DFT results

Q: What does HSE06 give for the point defect Te_Si in chalcopyrite CdSiP₂ (1-in-10 replacement)?
A: The energy of substitution is 3.5 eV.

Q: What does LDA give for B substituting for C in Mo2AlC in R3m (25% B)?
A: The near-Fermi-level density of states (DOS, window half-width ≈ 0.4 eV) is 0.553 states/eV per atom.

Task: estimate the r2SCAN result for a neutral Zr vacancy (next to 6 N) in Zr4NbCN4 in R-3m (30-atom cell).
Answer: near-Fermi-level density of states (DOS, window half-width ≈ 0.4 eV) 0.249 states/eV per atom

Task: estimate the r2SCAN result for VTi₃C₃N in R3m, No. 160.
Answer: length of lattice vector a 3.013 Å, c 29.42 Å, density ρ 5.267 g/cm3, mean nearest-neighbour distance 2.114 Å and shortest interatomic contact 2.094 Å

Task: estimate the r²SCAN+SOC result for the point defect Ga_Si (site 4 of 4) in Si₇C₂Ge₅ in C2, No. 5 (1-in-21 replacement) (remark: doubtful: it includes the strain energy of another functional's geometry).
Answer: energy of substitution 0.4 eV

Task: estimate the HSEsol result for WRuCuNi in Pmmm, No. 47.
Answer: Debye temperature derived from elastic moduli 384.7 K

Task: estimate the HSE06 result for a TiRuRhZn(110) slab in P4mm, No. 99 (4.3 Å thin film) (remark: doubtful: it includes the strain energy of another functional's geometry).
Answer: surface energy γ 2.3 J m⁻²

Q: What does r²SCAN+SOC give for Ta₇PbW₈ in C2/m, No. 12 (two dopants in close proximity)?
A: The near-Fermi-level density of states (DOS, window half-width ≈ 0.4 eV) is 0.594 states/eV per atom.

Task: estimate the r2SCAN result for the (100) surface of Zr3Se in I-4 (11.0 Å film).
Answer: mean nearest-neighbour distance 2.761 Å, slab thickness between the outermost nuclei 10.29 Å and shortest interatomic contact 2.661 Å

Task: estimate the mTASK result for Zr₂NbVO₈F₂ in Cm, No. 8 (remark: doubtful).
Answer: electron effective mass 2.03 m_0

Task: estimate the HSE12s result for LaCrF₆ in Fm-3m, No. 225.
Answer: calculated band gap 7.2 eV

Task: estimate the PBEsol result for Ca2Bi2O4IBr in Pm.
Answer: electron effective mass 0.63 m_0

Q: What does PBEsol give for Cu substituting for Fe in Yb2FeS4 in I41/amd (1 in 4) (remark: doubtful: the run may have ended in a false, metastable or unconverged electronic or spin state)?
A: The energy of substitution is 0.6 eV.

Q: What does HSE06 give for the point defect Vac_S (q = 0) (site 2 of 7) in a sheet of Hf₄S₇Se (supercell of 36 atoms)?
A: The calculated widest band gap in the vicinity of the Fermi level is 1.768 eV and the calculated HOMO-LUMO gap is 0.000 eV.

Q: What does HSE12s give for a RhPd₃(100) slab in I4/mmm, No. 139 (3.9 Å thin film)?
A: The net magnetization is 0.8 μB/atom.

Q: What does PBEsol give for a TaCoNi₂(100) slab in I-4m2, No. 119 (3.6 Å thin film)?
A: The WF is 4.4 eV.

Task: estimate the HSE06 result for the (100) surface of K2TlPO4 in Imm2 (5.7 Å film).
Answer: calculated band gap 3.6 eV

Task: estimate the r²SCAN+D3(BJ) result for the point defect Vac_Se (q = 0) (site 2 of 3) in TaSn₄S₇Se₃ in P3m1, No. 156 (supercell of 45 atoms).
Answer: near-Fermi-level density of states (DOS, window half-width ≈ 0.4 eV) 0.176 states/eV per atom

Task: estimate the PBEsol result for the point defect Vac_Al (q = 0) (site 3 of 5) in Zn₃GaAl₁₂ in P4/mmm, No. 123 (supercell of 32 atoms).
Answer: near-Fermi-level density of states (DOS, window half-width ≈ 0.4 eV) 0.392 states/eV per atom

Q: What does PBEsol give for a fluorite-type PtAl₂(311) slab (3.6 Å thin film)?
A: The WF is 4.3 eV.

Task: estimate the PBEsol result for the point defect Fᵢ (q = 0) in Ba₂La₂CoTe₂O₁₂ in R-3, No. 148 (38-atom supercell, elemental reference states).
Answer: formation energy -0.2 eV

Task: estimate the LDA result for a 2D sheet of Hf₂TiS₆.
Answer: ionisation energy 6.4 eV

Task: estimate the PBEsol result for a WPtCu(100) slab in P4/nmm, No. 129 (4.1 Å thin film).
Answer: calculated band gap 0.0 eV

Q: What does r²SCAN+D3(BJ)-ATM+SOC give for the point defect Vac_N (q = 0) in SrLaRh₂N₂ in P-4m2, No. 115 (24-atom supercell, elemental reference states) (remark: doubtful)?
A: The formation energy is 3.2 eV.

Q: What does PBEsol give for the point defect Ga_Sn in Cu3Au-type Pt₃Sn (1-in-8 replacement)?
A: The near-Fermi-level density of states (DOS, window half-width ≈ 0.4 eV) is 0.369 states/eV per atom.

Q: What does HSEsol give for UHg2 in P6/mmm?
A: The net magnetization is 1.1 μB/atom.

Q: What does HSE06 give for an InCu₃O₂(010) slab in Cmce, No. 64 (11.0 Å thin film) (remark: doubtful: it includes the strain energy of another functional's geometry)?
A: The surface energy γ is 0.1 J m⁻².

Task: estimate the PBEsol result for the (100) surface of Ba2CdB2O6 in C2/m (12.7 Å film).
Answer: electron affinity χ 1.5 eV

Task: estimate the PBEsol result for Hf₂PdGe₂ in P4/mbm, No. 127.
Answer: minimum optical phonon frequency ω_min at the Γ point (imaginary modes negative) 70.58 cm-1

Task: estimate the r2SCAN result for a TiTa₂Si₂(100) slab in P4/mbm, No. 127 (13.2 Å thin film).
Answer: near-Fermi-level density of states (DOS, window half-width ≈ 0.2 eV) 0.556 states/eV per atom

Task: estimate the PBEsol result for Ir₃PtAl₄ in P4/mmm, No. 123.
Answer: minimum optical phonon frequency ω_min at the Γ point (imaginary modes negative) 49.63 cm-1

Task: estimate the HSE06 result for LiAg₃Ru₂O₆ in C2/m, No. 12.
Answer: largest single-site spin moment (m_max) 1.370 μB